{"compound": "Zr atom dissolved interstitially in amorphous InGaZnO4", "system": "EF − E_VBM = Eg/2", "method": "HSE06 on r2SCAN geometries", "remark": "not checked against measurements; a learned potential made the glass; the cell was lower at charge +3, which isn't counted", "most stable charge state [e]": 4}
{"compound": "CdTe (cadmium(II) telluride)", "space_group": "F-43m", "system": "substitutional Sn on the Cd site at the Te-core 30° Shockley partial, dislocation with b = 1/6⟨112⟩ and u = ⟨110⟩ on the (111) slip plane, lowest-energy core found, one defect per 18.5 Å of dislocation", "method": "HSE06 on r2SCAN geometries", "remark": "not checked against measurements", "most stable charge state (at the core, Fermi level 57% of the way up the gap) [e]": 2, "most stable charge state (in the bulk, Fermi level 57% of the way up the gap) [e]": 1, "transition level above the bulk valence band (+2/+1, in the bulk) [eV]": 0.66, "transition level above the bulk valence band (+1/0, in the bulk) [eV]": 0.90}
{"compound": "an extra Mo atom in amorphous MgAl2O4", "system": "Fermi level at mid-gap", "method": "PBEsol on r2SCAN geometries", "remark": "not checked against measurements; a learned potential made the glass; a higher charge may be more stable", "most stable charge state [e]": 3}
{"compound": "AlN (aluminium nitride)", "space_group": "P63mc", "system": "interstitial Be at the threading screw (c-type) dislocation, pure screw, b = [0001] along its own line, minimum-energy core found, single defect in a cell 10.0 Å long along the line", "method": "HSE06 on r2SCAN geometries", "remark": "not checked against measurements", "most stable charge state (at the core, Fermi level at mid-gap) [e]": 0.00, "most stable charge state (in the bulk, Fermi level at mid-gap) [e]": 2, "transition level above the bulk valence band (+2/0, at the core) [eV]": 2.30, "transition level above the bulk valence band (0/-1, at the core) [eV]": 3.53, "transition level above the bulk valence band (+2/+1, in the bulk) [eV]": 3.64, "transition level above the bulk valence band (+1/0, in the bulk) [eV]": 4.36}
{"compound": "one excess Ga atom in amorphous Si-rich silicon nitride (SiN) hydrogenated to 13 at.% H", "system": "EF − E_VBM = Eg/2", "method": "PBEsol on r2SCAN geometries", "remark": "not checked against measurements; the glass is a bond-switching model", "most stable charge state [e]": 1}
{"compound": "an extra Mn atom in organosilicate glass (SiCOH) with two methyl groups to three Si", "system": "Fermi level at mid-gap", "method": "r2SCAN", "remark": "not checked against measurements; the glass is a bond-switching model; a higher charge may be more stable; no lower charge was tried", "most stable charge state [e]": 0.00}
{"compound": "GaAs (gallium monoarsenide)", "space_group": "F-43m", "system": "substitutional Ge on the Ga site at the Ga-core 30° Shockley partial, Burgers vector 1/6⟨112⟩, line along ⟨110⟩, glide plane (111), core structure: glide set, with its core atoms paired along the line, one defect per 16.0 Å of line", "method": "HSE06 on r2SCAN geometries", "remark": "not checked against measurements", "most stable charge state (at the core, Fermi level at mid-gap) [e]": 1, "most stable charge state (in the bulk, Fermi level at mid-gap) [e]": 1}
{"compound": "Si (elemental silicon)", "space_group": "Fd-3m", "system": "ruthenium interstitial at the extrinsic Frank partial, Burgers vector 1/3⟨111⟩, line along ⟨110⟩, fault plane (111), core structure: 5/7 ring, with every atom fourfold, one defect per 15.4 Å of line", "method": "HSE06 on r2SCAN geometries", "remark": "not checked against measurements", "most stable charge state (at the core, Fermi level at mid-gap) [e]": 0.00, "most stable charge state (in the bulk, Fermi level at mid-gap) [e]": 0.00, "transition level above the bulk valence band (+1/0, in the bulk) [eV]": 0.12, "transition level above the bulk valence band (0/-1, in the bulk) [eV]": 1.14}